Computed values

We ran DFT-r2SCAN on BaTl (space group Pm-3m) and found that its bulk modulus is 25 GPa.
We ran DFT-PBE on ZrGe (space group Pnma) and found that its bulk modulus is 124 GPa.
When Zr6NiSb2 (space group P-62m) is calculated with DFT-r2SCAN, the bulk modulus is 121 GPa.
When TmIrPtSi2 (space group P4/nmm) is calculated with DFT-PBE, the bulk modulus is 175 GPa.
When BaPd2P (space group P4/nmm) is calculated with DFT-r2SCAN, the bulk modulus is 68 GPa.
When HfCo (space group Pnma) is calculated with DFT-r2SCAN, the bulk modulus is 170 GPa.
We ran DFT-r2SCAN on Th2Be (space group I4/mcm) and found that its bulk modulus is 69 GPa.
We ran DFT-r2SCAN on ZrCo3BeB (space group P6/mmm) and found that its bulk modulus is 186 GPa.
We ran DFT-r2SCAN on TiFeSi (space group Pnma) and found that its bulk modulus is 161 GPa.
When ScRuPtAl (space group F-43m) is calculated with DFT-r2SCAN, the bulk modulus is 188 GPa.
When TiW2 (space group I4/mmm) is calculated with DFT-r2SCAN, the bulk modulus is 224 GPa.
When IrBi2 (space group Pbcn) is calculated with DFT-r2SCAN, the bulk modulus is 101 GPa.
When Nd2AlO3N (space group I4mm) is calculated with DFT-PBE, the bulk modulus is 173 GPa.
When YbAgAs (space group P-62m) is calculated with DFT-r2SCAN, the bulk modulus is 73 GPa.
We ran r2SCAN+rVV10 on alpha-SrSi2 and found that its bulk modulus is 65 GPa. Measurements on it find a bulk modulus of 50.3 GPa (SrSi2 type).
When PtCu3 (space group Pm-3m) is calculated with DFT-PBE, the bulk modulus is 169 GPa.
We ran DFT-r2SCAN on NaTa(BO3)2 (space group R-3) and found that its bulk modulus is 66 GPa.
We ran r2SCAN+rVV10 on ZnTe (space group P6422) and found that its bulk modulus is 57 GPa. Experimentally, ZnTe (F-43m) has a bulk modulus of 50 GPa.
When CsScCl3 (space group P63/mmc) is calculated with DFT-r2SCAN, the bulk modulus is 19 GPa.
When Nd2CrN3 (space group Immm) is calculated with DFT-PBE, the bulk modulus is 154 GPa.
When Ru4Pt4Sb (space group Cmmm) is calculated with DFT-r2SCAN, the bulk modulus is 235 GPa.
We ran DFT-r2SCAN on TiNbS2 (space group P21/m) and found that its bulk modulus is 142 GPa.
We ran DFT-r2SCAN on Cu3Mo4Te8Br3 (space group R3) and found that its bulk modulus is 44 GPa.
We ran r2SCAN+rVV10 on NaGeBr3 (space group Cc) and found that its bulk modulus is 14 GPa.
We ran DFT-r2SCAN on NiRhSe2 (space group P-3m1) and found that its bulk modulus is 118 GPa.
We ran DFT-r2SCAN on LaCuS2 (space group P21/c) and found that its bulk modulus is 71 GPa.
When Y2MgO2Br4 (space group P21/m) is calculated with DFT-r2SCAN, the bulk modulus is 28 GPa.
When La2Nb2As2O3 (space group I4/mmm) is calculated with DFT-r2SCAN, the bulk modulus is 102 GPa.
When NbRhPd2 (space group P4/mmm) is calculated with DFT-r2SCAN, the bulk modulus is 235 GPa.
When Tm2TaOs3 (space group P63/mmc) (spin polarisation off) is calculated with DFT-PBE, the bulk modulus is 189 GPa.
When BeB2 (space group F-43m) is calculated with DFT-r2SCAN, the bulk modulus is 222 GPa. Experiment gives BeB2 (phase not stated) a bulk modulus of 163 GPa (ceramic, contains small amount of Be2B, density 2.25 g/cm3).
When BaMnAsF (space group P4/nmm) is calculated with DFT-r2SCAN, the bulk modulus is 53 GPa.